Calculated properties

formula  symmetry  case  method  remark  result
Hf2AlGe4  P-4m2  Zr substituting for Hf, 1 in 8  HSE06 hybrid DFT  -  density of states N(E) averaged over approximately EF ± 0.4 eV 0.223 states/eV per atom
Sc-Ni-Ga compound Sc2NiGa  P4/mmm  (110) face, 9.1-Å-thick slab  DFT (PBEsol)  -  density of states N(E) averaged over approximately EF ± 0.2 eV 0.817 states/eV per atom
indium aluminum telluride (InAlTe2)  R3m  (11-20) face, 4.1-Å-thick slab  DFT (PBEsol)  -  VBM depth below vacuum 5.25 eV
PtTe2 (platinum ditelluride)  P-3m1  Re on the Pt site, site fraction 1/9  r²SCAN-L  doubtful: it includes the strain energy of another functional's geometry  substitution energy 1.86 eV
Sc2AlSi2  P4/mbm  Ge substituting for Al, 1 in 6  HSE06 hybrid DFT  -  substitution energy 1.02 eV
Ti6C5O  C2/m  -  DFT (PBEsol)  -  heat of formation -1.28 eV per atom
Ti-Nb-In compound Ti2NbIn  P4/mmm  -  DFT (PBEsol)  -  C13 89.29 GPa; C33 167.2 GPa; C44 70.46 GPa; Poisson's ratio from the Hill-averaged bulk and shear moduli 0.304; longitudinal sound velocity vl (polycrystalline) 5.226 km/s; isotropic aggregate VS 2.773 km/s
Ba2SeTe (001) surface  Pmmn  9.6-Å-thick slab  r2SCAN meta-GGA  -  CBM depth below vacuum 2.42 eV
Sc6P3As2Sb  C2/m  neutral Sc vacancy (next to 2 As, 3 P and 1 Sb), 36-atom supercell  r²SCAN+SOC  -  density of states N(E) averaged over approximately EF ± 0.4 eV 0.244 states/eV per atom
InSbS  C2/m  two-dimensional structure, 1 monolayer  mTASK  -  CBM effective mass 0.46 m_e
Ti6VSb2  P-62m  neutral Sb-on-Ti antisite (13-fold site), 27-atom cell  r2SCAN meta-GGA  -  mean radial shift ⟨Δr⟩ of the defect's first neighbours (negative if inward) 0.009 Å; largest displacement magnitude among host-lattice atoms 0.329 Å
Cd8S7Se  Pmm2  -  HSE06 hybrid DFT  -  calculated max. energy gap near EF 1.930 eV; calculated HOMO-LUMO gap 1.930 eV
Hf2CSb  P63/mmc  neutral C vacancy, 32-atom supercell  r2SCAN meta-GGA  -  density of states N(E) averaged over approximately EF ± 0.4 eV 0.455 states/eV per atom
Bi3Sc6Te2S  C2/m  -  HISS+SOC  -  calculated Eg 0.00 eV
D019 Ir3W  P63/mmc  Rh on the W site, site fraction 1/6  PET-OMAD-S (machine-learned potential)  -  substitution energy 1.65 eV
luzonite Cu3AsS4  -  Au on the As site, site fraction 1/4  PET-OMat-S (machine-learned potential)  -  substitution energy 1.11 eV
LaZrSi  P4/nmm  (100) surface, 10.6 Å film  AM05  -  workfunction 2.40 eV
HfSb2  I4/mcm  -  GAM  -  density of states N(E) averaged over approximately EF ± 0.4 eV 0.419 states/eV per atom
Y-Ru-Cu compound Y5RuCu4  P4/mmm  (110) face, 4.8-Å-thick slab  DFT (PBEsol)  -  workfunction 3.20 eV
Y-Fe-Ga compound Y2Fe2Ga  P2/m  -  PET-OMat-S (machine-learned potential)  -  bulk modulus K 79 GPa
Ca2GeS4  P21  neutral Ca vacancy (site 1 of 2), 28-atom cell  HSE12  -  calculated max. energy gap near EF 3.792 eV; calculated HOMO-LUMO gap 3.792 eV
Ti-Co-Cu compound Ti2CoCu  Fm-3m  (110) face, 4.2-Å-thick slab  DFT (PBEsol)  -  density of states N(E) averaged over approximately EF ± 0.2 eV 1.266 states/eV per atom
Ga6P4AsSb  Pm  neutral Sb-on-Ga antisite (site 1 of 6), 24 atoms per supercell, pure elements as reference  PET-MAD-S 1.6+D3(BJ) (machine-learned potential)  -  E_f 2.91 eV
SnZnPAs  I212121  Au on the Zn site, site fraction 1/8  HSE06 hybrid DFT  -  calculated max. energy gap near EF 0.622 eV; calculated HOMO-LUMO gap 0.000 eV